Computed values

| Formula | Case | Method | Remark | Result |
|---|---|---|---|---|
| surface step HCOOH* + Br* → HCOO* + HBr* on the (110) face of molybdenum | - | optB88-vdW//rev-vdW-DF2 | not checked against measurements | reaction energy with each species adsorbed separately 1.45 eV |
| Ru(0001) bearing 4.0 terrace Cl per nm² | etch step *RuO3 + *Cl → RuO3Cl(g) (the Ru is an adatom, and takes Cl from the terrace), 1.01 nm² cell | rev-vdW-DF2//r2SCAN+rVV10 | not checked against measurements; a structure isn't fully relaxed | reaction energy with the product kept adsorbed in its lowest-energy geometry found 0.59 eV |